DFT results

Within r2SCAN, Ca6Mg7 (R-3m) is found to have a reflectivity for light of wavelength 450 nm of 67 %, a reflectivity for light of wavelength 550 nm of 80 %, a reflectivity for light of wavelength 633 nm of 85 % and a reflectivity for light of wavelength 650 nm of 85 %. hexagonal barium neodymium titanium oxide Ba6Nd2Ti4O17 (P6_3/mmc, no. 194) was studied in r2SCAN, where its mh* (ab plane) equals 1.7 m₀.